First-principles data

Task: estimate the LDA result for ordered RbNaAgSb₀.₅P₀.₅ (space group #6) (remark: doubtful: it includes the strain energy of another functional's geometry).
Answer: energy of formation -0.33 eV per atom

Q: What does PET-OMAD-S (machine-learned potential) give for MgBe3Se4 (space group P-43m)?
A: The energy of formation is -0.85 eV per atom.